Calculated properties

compound, symmetry, method, bulk modulus [GPa]
HfTiNbC3, Imm2, DFT-r2SCAN, 273
Ti3B2N2, No. 166, DFT-r2SCAN, 278